First-principles data

crystal	symmetry	method	remark	highest optical phonon frequency at Γ [1/cm]
AlMg2CuS4	I-4, no. 82	PET-OMAD-S (machine-learned potential)	without LO-TO splitting	429